LAK on r2SCAN geometries predicts that an O atom (bonded to 4 Zn; 3.42 Å from the defect) at an O vacancy holding one H (charge -1; as H on metal; the missing O was bonded to 4 Zn; nearest metals Zn at 1.6 Å, Zn at 1.8 Å, Zn at 2.1 Å, Zn at 2.3 Å and Zn at 3.1 Å) in gallium zinc oxide (amorphous, 1 Ga per 5 Zn) (remark: such values missed their lab check; a learned potential made the glass; it may ionize in a larger cell; metals trap two of the electrons, and in HSE06 such forms are almost never as stable as charge +1) has a ¹⁷O quadrupolar coupling constant C_Q of 2.33 MHz.
r2SCAN+rVV10 gives monoclinic (P21/c) HfO2 with Gd on 6.25% of the cation sites and compensating vacancies on 1.56% of the O sites (clamped to the polar phase's (111) plane at +2% biaxial strain, in its own lowest orientation, one quasi-random Hf30Gd2O63 cell) (remark: not checked against measurements) a relative energy (polar Pca2_1 film = 0) of 2.9 meV per formula unit.
HSE06 ΔSCF on r2SCAN geometries gives a Ga atom (with a share of the trapped electrons; neighbours O at 1.94, 2.04 and 2.04 Å; H at 1.73 Å; nearest metal In at 2.66 Å; 1.53 Å from the defect) at an O vacancy holding one H (charge -1; as H on metal; the missing O was bonded to 1 In, 1 Ga and 1 Zn; nearest metals Ga at 1.5 Å, In at 1.9 Å, Zn at 2.4 Å, Ga at 3.4 Å and Ga at 3.6 Å) in amorphous phase of In-Ga-Zn-O with 2:1:1 cation stoichiometry (remark: not checked against measurements; a learned potential made the glass; it may ionize in a larger cell; metals trap two of the electrons, and in HSE06 such forms are almost never as stable as charge +1; without the cell's charged background, about 0.2 eV higher per unit of positive charge) a Ga 2p core-level binding energy shift relative to the Ga average in the defect-free film of -0.46 eV.
HSE06 at r2SCAN's lattice predicts that Al at a substitutional site adjacent to B at a substitutional site (AlC–BC) in diamond (carbon) (charge +1, nearly C3v symmetry, local vibrational mode: the highest of 2) has a vibrational frequency in the harmonic approximation of 1390 cm-1.
HISS gives the •Ge≡Ge3 defect near the GeO2/Ge(001) interface (1.5 Å into the Ge from interface 2, total charge 0, reaction: Ge• + H2 → Ge-H + H) (remark: one path at one site in one model; not checked against measurements) an asymptotic reaction energy (separated reactants to separated products) of 1.34 eV.
r2SCAN+rVV10 gives one P atom on free-standing monolayer 1H-MoS2 with O in place of one S of the upper face (remark: bonds of the sheet break open; a trap on the path costs more to leave; the atom probably desorbs more easily than it passes) a zero-point correction to the barrier to pass through the sheet from where it lands (from above) of 0.00 eV.
G0W0@ωB97X-D3(BJ)//ωB97X-D3(BJ) predicts that gaseous FeOBr (name: bromooxoiron) (remark: not checked against measurements) has an ionization energy of occupied level 7, counted from the highest, degenerate levels grouped of 12.2 eV, an ionization energy of occupied level 8, counted from the highest, degenerate levels grouped of 13.4 eV, an ionization energy of occupied level 9, counted from the highest, degenerate levels grouped of 15.9 eV, an ionization energy of occupied level 10, counted from the highest, degenerate levels grouped of 15.9 eV, an ionization energy of occupied level 11, counted from the highest, degenerate levels grouped of 16.2 eV and an ionization energy of occupied level 12, counted from the highest, degenerate levels grouped of 23.8 eV.
DFT-HSE06 gives C on O's site next to La on Hf's site in monoclinic HfO2 (P21/c) (on the O site with 4 Hf neighbours at a mean 2.20 Å, net spin 1 μB at charge 0 and 0 μB at charge -1) (remark: the host also self-traps holes; such barriers missed their lab check, and real ones can be far lower) a classical thermal barrier for hole capture from the 1D configuration-coordinate model, starting charge state -1 of 1.06 eV and a ΔEb for h⁺ capture (Marcus), initial charge state -1 of 0.98 eV.